Calculated properties

According to r2SCAN meta-GGA, interstitial H near the interface of Al2O3 on In-terminated InAs(001) (2.1 Å into the InAs from interface 2, the lower cation-terminated (001) face of InAs against Al2O3, bonded to 1 As at charge +1, bonded to 1 In at charge -1, Fermi level at the VBM of InAs, against H2 molecules) (remark: one site in one model; includes a wider rearrangement of the stack; a charge may be bound only by the small cell; not checked against measurements) has a formation energy (charge 0) of 1.11 eV.

At the HISS level, gallium on the silicon site near the interface of SiO$_2$ on polar-face Al$_{0.25}$Ga$_{0.75}$N (3.7 Å into the amorphous SiO2 from interface 1, the metal face, (0001), of Al0.25Ga0.75N against SiO2, at a site bonded to 4 O, Fermi level at the VBM of Al0.25Ga0.75N, against α-Ga and Si) (remark: one site in one model; a hybrid's energy for a metal is a doubtful reference; not checked against measurements) shows a formation energy (charge -1) of 6.48 eV.

According to optB88-vdW//rev-vdW-DF2, RuH(PF$_3$)$_4$ adsorbed on the Al/Ru-terminated RuAl(110) surface (remark: the same calculation in rev-vdW-DF2 missed its lab check) has a formation energy (against Ru(s), HF(g), PH3(g) and H2(g)) of -10.87 eV.

According to HISS, As at the Al site near the cation-terminated In$_{0.5}$Ga$_{0.5}$As(001) interface with Al$_2$O$_3$ on top (1.5 Å into the amorphous Al2O3 from interface 1, the upper cation-terminated (001) face of In0.5Ga0.5As against Al2O3, at a site bonded to 4 O, Fermi level at the VBM of In0.5Ga0.5As, against grey As and fcc Al) (remark: one site in one model; includes a wider rearrangement of the stack; not converged with the cell's size; a hybrid's energy for a metal is a doubtful reference; not checked against measurements) has a formation energy (charge -2) of 7.87 eV.

At the HISS level, substitutional F at the O site in a-InGaZnO with In:Ga:Zn = 1:2:1 (½F$_2$ and ½O$_2$ reservoirs, electron chemical potential at the CBM, O site with Ga/Zn/In bonds of 1.84/1.92/2.10 Å in the defect-free cell) (remark: a learned potential made the glass; not checked against measurements; one site in one model; includes a lasting rearrangement of the glass) shows a formation energy (charge +1) of -0.58 eV.

According to HISS, interstitial H near the Al$_2$SiO$_5$/GaN(0001) interface (0.3 Å into the GaN from interface 2, the N face, (000-1), of GaN against Al2SiO5, bonded to 1 N at charge +1, bonded to 1 Si at charge -1, Fermi level at the VBM of GaN, against H2 molecules) (remark: one site in one model; not checked against measurements) has a formation energy (charge +1) of -2.49 eV and a formation energy (charge -1) of 4.30 eV.

According to HISS, an O vacancy near the interface of amorphous HfO2 on amorphous In2O3 (3.2 Å into the amorphous HfO2 from interface 1, at a site bonded to 3 Hf, Fermi level at the VBM of amorphous In2O3, against O2 molecules) (remark: one site in one model; the defect moves or rebonds away from this site; a nearby site is lower; a lower state of another sort isn't counted; a lower structure may be missing; not checked against measurements) has a formation energy (charge +2) of -3.31 eV.

According to rev-vdW-DF2, RhCl(PF3)(ads) on Rh(100) (remark: this method missed its lab check) has a formation energy (against Rh(s), HCl(g), HF(g), PH3(g) and H2(g)) of -3.63 eV.

At the rev-vdW-DF2 level, HCOO adsorbed on the (211) face of iridium already covered with 1.6 cyclopentadienyl ligands per square nanometer (in-plane cell area 1.82 nm²) (remark: this method missed its lab check on clean surfaces) shows a formation energy (against H2O(g), CH4(g) and H2(g)) of 0.45 eV.

At the rev-vdW-DF2 level, Al(N(CH3)2) adsorbed on Al/Cu-terminated η2-CuAl(001) (axes b < c < a) (remark: this method missed its lab check) shows a formation energy (against Al(s), CH4(g), NH3(g) and H2(g)) of 0.63 eV.

According to HISS, H_i near the SiO$_2$/Si$_{0.75}$Ge$_{0.25}$(001) interface, Si$_{0.75}$Ge$_{0.25}$ strained to Si (1.0 Å into the amorphous SiO2 from interface 2, bonded to 1 O at charge +1, bonded to 1 Si at charge -1, Fermi level at the VBM of Si0.75Ge0.25, against H2 molecules) (remark: one site in one model; not checked against measurements) has a formation energy (charge +1) of 0.58 eV and a formation energy (charge -1) of 2.30 eV.

At the HSE06 hybrid DFT level, a Si vacancy near the interface of HfO2/SiO2 on Si(110) (4.4 Å into the Si from interface 4, the lower (110) face of Si against SiO2, at a site bonded to 4 Si, Fermi level at the VBM of Si, against Si) (remark: one site in one model; not checked against measurements) shows a formation energy (charge +2) of 4.21 eV, a formation energy (charge +1) of 3.83 eV, a formation energy (charge -1) of 4.63 eV and a formation energy (charge -2) of 5.69 eV.